crystal & system & method & remark & result \\
\hline
Mg impurity at the Σ7 (21$\bar{3}$0)[0001] symmetric tilt grain boundary in hexagonal close-packed Ru & solute concentration at the boundary of 1 atom/0.61 nm² & r²SCAN & not checked against measurements; the host has moments that may be an artifact & segregation energy to the free surface, referenced to a substitutional solute in bulk Ru, most favourable site on either fracture surface (negative favours segregation) -2.32 eV \\
W at the coincidence interface of Ru(0001) with Al-terminated α-Al2O3(0001) & one solute atom per 0.76 nm², matched at 3:1 surface cells, rotated by 30°, Al2O3 strained by -1.6% and -1.6% & r²SCAN & not checked against measurements; an idealized interface, with no sites tried inside the Al2O3; the cell's two interfaces act on each other across the thin layer & solute segregation energy to the free Ru fracture surface relative to a substitutional site in bulk Ru (negative if bound) -0.36 eV \\
Ti at the coincidence-site-lattice interface Ru(0001)/β-Si$_{3}$N$_{4}$(0001) & 1 solute per 1.58 nm², 25:3 surface unit cell match, twist angle 30°, Si$_{3}$N$_{4}$ strain 2.6% and 2.6% & r²SCAN & not checked against measurements; an idealized interface, with no sites tried inside the Si3N4; includes a transfer of charge that parted faces wouldn't have & fracture-surface segregation energy of a solute from a substitutional site in bulk Ru to the Si$_{3}$N$_{4}$ fracture surface, negative if bound -0.10 eV \\
Cu at the Ru(0001)/Si-terminated 3C-SiC(111) coincidence interface & 1 solute per 0.76 nm², 4:3 surface unit cell match, twist angle 30°, SiC strain 1.4% and 1.4% & r²SCAN & not checked against measurements; an idealized interface, with no sites tried inside the SiC; includes a transfer of charge that parted faces wouldn't have & fracture-surface segregation energy of a solute from a substitutional site in bulk Ru to the SiC fracture surface, negative if bound -0.55 eV \\
Co at the coincidence interface of Ru(0001) with O-terminated α-quartz SiO2(0001) & one solute atom per 0.82 nm², matched at 13:4 surface cells, rotated by 13.9°, SiO2 strained by -0.9% and -0.9% & r²SCAN & not checked against measurements; an idealized interface, with no sites tried inside the SiO2; the fracture surfaces are metastable; the bare oxygen-rich face may have a lower form & solute segregation energy to the free Ru fracture surface relative to a substitutional site in bulk Ru (negative if bound) -0.45 eV \\
Al at the coincidence interface of Ru(0001) with Ti-terminated TiN(111) & one solute atom per 1.01 nm², matched at 16:13 surface cells, rotated by 13.9°, TiN strained by 0.3% and 0.3% & r²SCAN & not checked against measurements; an idealized interface, with no sites tried inside the TiN; the conductor would break within itself first & fracture-surface segregation energy of a solute from a substitutional site in bulk Ru to the TiN fracture surface, negative if bound 0.72 eV \\
Co impurity at the coincidence-matched Ru(0001)/Ta(110) (bcc) heterointerface & solute coverage 1 atom per 0.76 nm², 6:5 coincidence cell, 19.5° rotation, Ta strained 0.2% and -1.8% & r²SCAN & not checked against measurements; an idealized interface, with no sites tried inside the Ta; the conductor would break within itself first & solute segregation energy to the free Ru fracture surface relative to a substitutional site in bulk Ru (negative if bound) -0.44 eV \\
Mo at the coincidence-lattice interface of Ru(0001) on Ti(0001) & solute coverage 1 atom per 1.01 nm², 16:13 coincidence cell, 13.9° rotation, Ti strained 2.2% and 2.2% & r²SCAN & not checked against measurements; an idealized interface, with no sites tried inside the Ti; the conductor would break within itself first & energy of segregation to the free titanium fracture surface from substitutional solution in bulk ruthenium (negative when exothermic) 2.00 eV \\
Ti segregated to the coincidence interface between Ru(0001) and Ta-terminated TaN(0001) in the WC structure & 1 solute per 1.01 nm², 16:13 surface unit cell match, twist angle 13.9°, TaN strain 2.2% and 2.2% & r²SCAN & not checked against measurements; an idealized interface, with no sites tried inside the TaN; the host has moments that may be an artifact; the conductor would break within itself first & fracture-surface segregation energy of a solute from a substitutional site in bulk Ru to the TaN fracture surface, negative if bound 0.61 eV \\